First-principles data

| Compound | Space group | Case | Theory | Remark | Result |
|---|---|---|---|---|---|
| Au(100) slab, initially bare, with Br surface coverage of 5.9 atoms per square nanometre | - | removal of one surface atom as AuBr(g), 1.34 nm² cell | RPBE//r2SCAN+rVV10 | not checked against measurements; an upper bound | minimum removal energy over the sites sampled, any ligands coming from the surface 1.46 eV |
| the reaction Ir(CH2CCH2)(CO)3* → Ir(CO)3* + CH2CCH2* on Si-terminated IrSi(011) (axes b < a < c) | - | - | harmonic transition-state theory on rev-vdW-DF2 | this method missed its lab check on barriers | log10 of the forward rate coefficient in s⁻¹ at 200 °C 6.2; log10 of the forward rate coefficient in s⁻¹ at 300 °C 7.4; log10 of the forward rate coefficient in s⁻¹ at 400 °C 8.3; common logarithm of the rate constant of the back reaction in s⁻¹ per site, at 300 °C and unit coverages 6.2 |
| H-terminated Si(110) (apart from the reaction site) | - | loss peak (mostly the Si-H stretch of SiH2 bonded to Cl and Ge) in the infrared difference spectrum (after less before, reacting groups only, field normal to the surface, 20 cm-1 line width) of the step SiH2Cl* → SiH* + HCl(g) (at two bonded surface atoms (Ge-SiH2Cl and Ge-H)), 1.3 nm² cell | r2SCAN+rVV10 | the product may have lower forms | ω_harm 2209 cm-1 |
| C-type yttria | - | W substitutional on Y, on the 8a site with 6 O neighbours at a mean 2.28 Å, in the growth that favours it most, with chemical potentials relative to the elements of 0 eV for W and -4.26 eV for Y | r2SCAN with HSE06 band edges | not checked against measurements | formation energy at the VBM for charge state +3 -7.77 eV; formation energy at the VBM for charge state +2 -5.04 eV; formation energy at the VBM for charge state +1 -1.50 eV; formation energy at the VBM for charge state 0 2.54 eV; formation energy at the VBM for charge state -1 7.97 eV; energy of defect formation with the Fermi level at the gap centre 0.62 eV |
| SiCl4/α-cristobalite SiO2(101) with 4.9 Si–H nm⁻² | - | coverage 0.61 per nm², intact | RPA@PBEsol//r2SCAN+rVV10 | not checked against measurements | energy of adsorption, negative when adsorption is favorable -0.24 eV |
| an isolated pair of neutral C and Pt atoms | - | lowest electronic state found, relative to the separate atoms | scalar-relativistic ωB97M-V | not checked against measurements | interatomic potential energy U(r) at r = 0.2 Å 7374.2 eV; interatomic potential energy U(r) at r = 0.25 Å 4535.6 eV; interatomic potential energy U(r) at r = 0.3 Å 2967.6 eV; interatomic potential energy U(r) at r = 0.35 Å 2000.4 eV; interatomic potential energy U(r) at r = 0.4 Å 1386.5 eV; interatomic potential energy U(r) at r = 0.45 Å 989.4 eV |
| CH3NHCHCH2 on Ru(0001) | - | - | optB88-vdW//rev-vdW-DF2 | the same calculation in rev-vdW-DF2 missed its lab check | Ead (negative = bound) -1.97 eV; formation energy referenced to gas-phase CH4, NH3 and H2 1.60 eV |
| Si (Fd-3m) doped with 0.781 at.% substitutional Te (3.9×10²⁰ cm⁻³) | - | periodic array of neutral dopants, at the undoped r2SCAN lattice, no spin-orbit coupling | TASK on r2SCAN geometries | not checked against measurements | electron–dopant scattering potential (rms matrix element × cell volume) for states 0.58 Å⁻¹ apart and 0.04 eV from the band edge 55 eV Å³ |
| clean Mo(110) | - | reaction Hf(NMe2)4 → C8H23HfN4* + H* (by C-H scission; Hf(NMe2)4 = tetrakis(dimethylamido)hafnium) at a full inhibitor layer of (dimethylamino)trimethylsilane (bound by SiMe3(NMe2) → SiC5H14N* + ½ H2; 2.0 per nm²), less one molecule per cell,, 1.54 nm² cell, gas at 10 Pa | transition-state theory on rev-vdW-DF2//r2SCAN+rVV10 | not checked against measurements; assumes that the H is carried off; its electronic state is in doubt; with estimated vibrations | common logarithm of the net per-site reaction rate in s⁻¹ at 150 °C, competition from other reactions ignored 4.1; common logarithm of the net per-site reaction rate in s⁻¹ at 250 °C, competition from other reactions ignored 4.1; common logarithm of the net per-site reaction rate in s⁻¹ at 350 °C, competition from other reactions ignored 4.0 |
| a shorted capacitor of polar (Pca21) ZrO2 (111) between Cu(111) electrodes | - | 6 cation planes thick, fcc Cu strained to fit the film, abrupt single-domain model, polarization counted from cubic fluorite | LDA on r2SCAN+rVV10 geometries | not checked against measurements; the electrode is strained by up to 5.3% | electric field in the film perpendicular to the interfaces (positive in the polarisation direction) -1.0 MV/cm |
| gas-phase reaction MoO2Cl2(AsH3) → MoO2Cl2 + AsH3 | - | - | CCSD(T)//PBE0-D3(BJ) | - | bond dissociation energy at 298 K (as an enthalpy) 10.5 kJ mol⁻¹ |
| B31 rhodium silicide | - | averaged over orientations, single crystal with fully diffuse surfaces | r2SCAN+SOC + a Boltzmann size-effect model | not checked against measurements; its bulk resistivity comes from a calculation that missed its lab check | resistivity of a 5 nm wide square wire at 295 K 247 uOhm cm; resistivity of a 10 nm wide square wire at 295 K 180 uOhm cm; resistivity of a 20 nm wide square wire at 295 K 147 uOhm cm; resistivity of a 50 nm wide square wire at 295 K 128 uOhm cm |
| Ga-doped wurtzite Al0.75Sc0.25N with Ga on 16.7% of cation sites | - | stress-free, one quasi-random Al28Sc12Ga8N48 cell, uniform polarization reversal through the layered hexagonal structure | r²SCAN | the same calculation in r2SCAN+rVV10 missed its lab check; real films switch at far lower fields | intrinsic coercive field from the maximum slope of the switching path, forward 22.3 MV/cm; backward-switching intrinsic Ec, from the steepest gradient of the energy–polarization path 21.7 MV/cm |
| Hf2Si | I4/mcm | r2SCAN structure | r2SCAN + Boltzmann transport with a constant mean free path | this method missed its lab check; a component's sign depends on the scattering that is assumed; so anisotropic that a polycrystal's value can lie far from the mean | initial slope dρ_H/dB of the ordinary Hall resistivity for B ∥ a at 295 K (negative if electron-like) -0.512 ×10⁻¹⁰ m³/C; ordinary weak-field Hall coefficient at 295 K with the field along the c axis (negative for electron-like carriers) 15.2 ×10⁻¹⁰ m³/C; orientation-averaged normal Hall coefficient at 295 K (low field, negative for n-type conduction) 4.72 ×10⁻¹⁰ m³/C |
| low-density non-crystalline InGaZnO4 (mass density 5.24 g/cm³) | - | O atom (bonded to 1 In, 1 Ga and 1 Zn; 3.58 Å from the defect) at interstitial H (charge -1; as a hydroxyl; nearest metals Ga at 2.4 Å, Zn at 2.5 Å, Zn at 2.5 Å, In at 2.6 Å and In at 3.1 Å) | HSE06 on r2SCAN geometries | such values missed their lab check; a learned potential made the glass; metals trap two of the electrons, and in HSE06 such forms are almost never as stable as charge +1; includes a lasting rearrangement of the glass | ¹⁷O quadrupole coupling C_Q (eQV_zz/h) 4.18 MHz |
| H-transfer step from adsorbed CH2C(C)OH to the Ir(211) surface, CH2C(C)OH* → CHC(C)OH* + H* | - | - | rev-vdW-DF2 | this method missed its lab check | forward barrier Ea,fwd, referenced to the adsorbed reactant 0.05 eV |
| HF on the fully C–H terminated 4H-SiC(000-1) surface | - | coverage 1.02 per nm², intact | r2SCAN+rVV10 | - | closest nonbonded H···H contact between adsorbate and surface 2.01 Å; largest change in F–H bond distance upon adsorption 0.008 Å |
| gaseous GeFBr2 | - | name: dibromofluorogermyl radical | ωB97X-D3(BJ) | - | ZPE correction 0.109 eV |
| WOF4* + B* → WOF3* + BF* on W(110) | - | - | RPBE//rev-vdW-DF2 | - | activation barrier from reactants adsorbed at infinite separation 0.80 eV |
| V_O defect in the interface region of a-Al2O3 on a-InGaZnO4 | - | 5.1 Å into the amorphous Al2O3 from interface 1, total charge +1, reaction: H in the O vacancy → the vacancy + H on a nearby anion | r2SCAN + transition-state theory with a kT/h prefactor | one path at one site in one model; not checked against measurements | log10 of the forward rate constant (s⁻¹) from the ZPE-corrected barrier at 125 °C -16.5; log10 of the forward rate constant (s⁻¹) from the ZPE-corrected barrier at 400 °C -4.3; zero-point-corrected log10 of the reverse reaction rate in s⁻¹ at 125 °C 7.2; zero-point-corrected log10 of the reverse reaction rate in s⁻¹ at 400 °C 9.8 |
| aqueous cleavage of the Ga-N bond of Ga(OH)2(H2O)-NHGa(OH)2(H2O) (a cluster model of GaN) by oxalic acid | - | 3 further explicit waters, etchant at 1 mol/L, a path on which the metal first binds the new group | ωB97M-V/SMD//B3LYP-D4 | this method missed its lab check; includes the metal's uptake of water; the metal may hold too few waters; forms with a further bridge, which can be much lower, were left out | ΔEel(separated reactants → reactant complex) -84.8 kJ mol⁻¹; electronic energy of intermediate I1 (bond retained, non-aqua ligand newly attached to the metal) measured from the separated-reactant limit -106.4 kJ mol⁻¹; ΔE‡_elec (separated reactants → TS2, Ga–O bond formation) -100.5 kJ mol⁻¹; electronic energy of the second reaction intermediate referenced to the free reactants (before bond cleavage, metal bearing a new non-water ligand) -144.9 kJ mol⁻¹; ΔE_elec of the product complex vs. separated reactants -165.3 kJ mol⁻¹ |
| single Cs atom on S-deficient freestanding monolayer 1H-NbS2, one S atom removed from the top surface | - | at the transition state for passing through | rev-vdW-DF2 | - | z − z_mid, with z_mid the mid-plane of the sheet -0.88 Å; QTAIM charge of Cs 0.64 e; Hirshfeld moment on Cs 0.00 Bohr magnetons; total magnetic moment 0 Bohr magnetons; shortest Cs-S distance 2.84 Å; shortest Cs-Nb distance 3.08 Å |
| L21 Ni2ScAl | - | r2SCAN structure | LAK + Boltzmann transport with a constant mean free path | not checked against measurements | three-axis average of the transverse orbital MR at a field-mean free path product of 100 T nm 0.73 %; three-axis average of the transverse orbital MR at a field-mean free path product of 1000 T nm 23 %; orbital magnetoresistance with field parallel to current (average of three axes, B times mean free path = 100 T nm) 0.19 %; orbital magnetoresistance with field parallel to current (average of three axes, B times mean free path = 1000 T nm) 3.9 % |
| Zr3Al | Pm-3m | off-center substitutional Cl at the Zr site | r²SCAN | - | point-defect relaxation volume from a 216-site supercell calculation 1.5 Å^3; shortest defect–Zr distance 2.63 Å; off-centre displacement of the Cl defect atom from its site 0.68 Å |
| gas-phase dissociative ionization e⁻ + HfCl2(OEt) → HfCl2 + OEt⁺ (rearranged) + 2 e⁻ | - | - | B2GP-PLYP-D3(BJ)//ωB97X-D3(BJ) | not checked against measurements; spin-contaminated | minimum energy thermochemically required for the reaction at 0 K 11.67 eV |
| a-In–Ga–Zn–O with cation ratio In:Ga:Zn = 1:2:1 | - | Ga atom (with a share of the trapped electrons; neighbours O at 1.89, 1.91 and 1.95 Å; nearest metal In at 2.64 Å; 1.43 Å from the defect) at an O vacancy (charge 0; the missing O was bonded to 1 In and 2 Ga; nearest metals Ga at 1.4 Å, In at 1.7 Å, Ga at 2.9 Å, Zn at 3.3 Å and Ga at 3.4 Å) | r²SCAN | not checked against measurements; a learned potential made the glass; with the core hole its sign may differ | initial-state contribution to the Ga 1s binding energy shift from the average over Ga atoms in the defect-free film 0.10 eV; defect-induced initial-state shift in the Ga 1s binding energy of the same atom 0.06 eV |
| zinc-blende gallium arsenide | F-43m | vacant Ga site, net spin 2 μB at charge -1 and 1 μB at charge -2 | HISS | such values missed their lab check | reorganisation energy λ for q = -1, starting at the q = -2 equilibrium geometry 0.21 eV; Huang–Rhys factor in charge state -1, starting from the geometry of charge state -2 16; effective vibrational energy ħΩ of the charge -1 state along the -1/-2 configuration coordinate 12 meV; reorganisation energy λ for q = -2, starting at the q = -1 equilibrium geometry 0.33 eV; Huang–Rhys factor in charge state -2, starting from the geometry of charge state -1 23; effective vibrational energy ħΩ of the charge -2 state along the -1/-2 configuration coordinate 14 meV |
| amorphous In-Ga-Zn oxide (In:Ga:Zn = 5:1:6) | - | O atom (bonded to 2 In and 1 Ga; 2.90 Å from the defect) at interstitial H (charge +1; as a hydroxyl; nearest metals In at 2.6 Å, In at 2.6 Å, In at 2.7 Å, In at 2.8 Å and Zn at 3.5 Å) | r²SCAN | such values missed their lab check; a learned potential made the glass; includes a lasting rearrangement of the glass | ¹⁷O quadrupole coupling C_Q (eQV_zz/h) 5.66 MHz; ηQ 0.14 |
| formation of TiCl* and HCl* from TiCl2* and H* on the Si-terminated (021) surface of C49-TiSi2 (lattice constants a < c < b) | - | - | optB88-vdW//rev-vdW-DF2 | this method puts whole depositions too far uphill | reaction energy at infinite separation of the adsorbed species 1.33 eV |
| amorphous-phase Ga2O3 | - | Ga atom (bonded to 4 O; 3.28 Å from the defect) at interstitial H (charge +1; as a hydroxyl; nearest metals Ga at 2.4 Å, Ga at 2.5 Å, Ga at 2.7 Å, Ga at 3.1 Å and Ga at 3.3 Å) | LAK on r2SCAN geometries | such values missed their lab check; a learned potential made the glass; includes a lasting rearrangement of the glass | nuclear quadrupole coupling constant C_Q of ⁷¹Ga -16.2 MHz |
| gas-phase DEA reaction SbOCl3 + e⁻ → SbCl3 + O⁻ | - | - | B2GP-PLYP-D3(BJ)//ωB97X-D3(BJ) | not checked against measurements | minimum energy thermochemically required for the reaction at 0 K 0.91 eV |
| calcium- and silicon-codoped wurtzite GaN, with 16.7% and 16.7% of cation sites occupied, respectively | - | stress-free, one quasi-random Ga32Ca8Si8N48 cell | r²SCAN | not checked against measurements | longitudinal bulk acoustic wave velocity along the c axis, open circuit 7.53 km/s |